Simulation summary

* Sn2O(CN2) [Pccn], (001) surface, ending in half a plane of O over N, from the bulk band edges: DFT-r2SCAN VBM depth below vacuum 5.38 eV